Ga2Te5 (space group I4/m), +1.2% shear strain between [001] and [110] by DFT-r2SCAN -> mean nearest-neighbor separation 2.705 Å, d_min(Ga–first shell) 2.649 Å, maximum first-shell Ga–neighbour separation r_max 2.653 Å
La2Ru3Si6Y (space group C2/m, #12) by PET-OMat-S (machine-learned potential) -> Debye temperature ΘD from the average sound velocity 279.3 K
Ag4ZnCuAl2 (space group Cmmm) by N12 -> enthalpy of formation -0.04 eV per atom
HfSSe (space group P3m1, #156), (0001) in-plane biaxial strain of -2.4% by PET-OMat-S+D3(BJ) (machine-learned potential) -> lowest Γ-point phonon frequency excluding acoustic modes (imaginary reported as negative) 22.97 1/cm
AsNi5Si (space group P4/mmm, #123), uniaxial ε_[001] = +1%, ε⊥ = 0 by DFT-PBEsol (remark: without LO-TO splitting) -> highest-frequency Γ mode without LO–TO splitting 321 1/cm
AuGaTe2 (space group P1), -1% biaxial strain in the (001) plane by rVV10 (remark: without LO-TO splitting) -> highest-frequency Γ mode without LO–TO splitting 220 1/cm
AuFe4Nb (space group F-43m, #216) by MACE-MPA-0 (machine-learned potential) -> K0 179 GPa
germanium(IV) selenide (space group P-3m1, #164) by DFT-r2SCAN -> volume 24.2 Å³ per atom
TiAl2 (space group Cmmm), +4.5% shear strain between [100] and [001] by mBEEF -> near-Fermi-level density of states (DOS, window half-width ≈ 0.2 eV) 0.399 states/eV per atom, strain energy Es 9.085 meV per atom, stress in shear 4.211 GPa
ordered Ga0.25Al0.75As0.25P0.5Sb0.25 (space group Amm2, #38) by DFT-HSE06 -> mass density 3.670 g/cm³, mean nearest-neighbor separation 2.430 Å, unit-cell edge length a 4.028 Å, lattice parameter b 8.062 Å, c-axis lattice parameter 11.40 Å, average distance between As and its 4 nearest neighbours 2.479 Å
CuY4Zr (space group P4/mmm, #123), in the unit cell of Sc4ZrCu by DFT-PBEsol -> ρλ along the c-axis 19.02 10⁻¹⁶ Ω m²
AgAu4Ni (space group P4/mmm, #123) by DFT-r2SCAN -> enthalpy of formation 0.01 eV per atom
Br2CaHg (space group R-3m, #166) by DFT-r2SCAN -> hole effective mass (harmonic mean over directions) 1.715 m0
KGaGe (space group P63/mmc), on the lattice of KGaSi by PET-MAD-S 1.6+D3(BJ) (machine-learned potential) (remark: without LO-TO splitting) -> highest-frequency Γ mode without LO–TO splitting 299 1/cm
Ga3In2N3Sb2 (space group R3m, #160) by MACE-MPA-0 (machine-learned potential) (remark: without LO-TO splitting) -> highest-frequency Γ mode without LO–TO splitting 611 1/cm
BeCd2Mg2Se5 (space group Imm2, #44) by DFT-r2SCAN -> average electron effective mass 0.19 m0
CaNi4P2Si (space group P4/mmm, #123) by DFT-r2SCAN -> phonon contribution to the basal-plane electrical resistivity at room temperature 17.46 μΩ cm, c-axis resistivity due to electron-phonon scattering at room temperature 25.98 μΩ cm, electron-phonon coupling constant λ 0.351, electronic mean free path at room temperature 6.763 nm
ordered Sn0.5Ge0.5O2 (space group I-4m2, #119), (001) in-plane biaxial strain of -1% by SCAN+rVV10 -> strain energy Es 2.517 meV per atom, direction-averaged in-plane stress σip (positive for tension) -2.794 GPa
Co2NiZnN (space group P4/mmm) by DFT-HSE06 -> total magnetic moment per atom 0.64 μB per atom
ordered Ge0.5Sn0.5S2 (space group I-4, #82) by PET-MAD-S 1.6 (machine-learned potential) -> K0 13 GPa
CdCuPd2 (space group Fm-3m, #225) by r²SCAN+rVV10 -> volume 14.9 Å³ per atom
AlCu2Ni (space group I-4m2, #119) by EAM (force field) -> elastic constant C44 47.26 GPa, Hill-averaged Poisson ratio 0.367, longitudinal wave velocity of the polycrystalline aggregate 3.916 km s⁻¹, polycrystalline shear wave velocity 1.793 km s⁻¹, Debye temperature ΘD from the average sound velocity 256.2 K
Sr4As2ClBr (space group P2/m), -1% biaxial strain in the (100) plane by rev-vdW-DF2 -> strain energy Es 1.308 meV per atom, direction-averaged in-plane stress σip (positive for tension) -0.661 GPa
Cd3Se2Te (space group P3m1, #156), (0001) in-plane biaxial strain of +3% by SevenNet-0 (machine-learned potential) (remark: without LO-TO splitting) -> highest-frequency Γ mode without LO–TO splitting 166 1/cm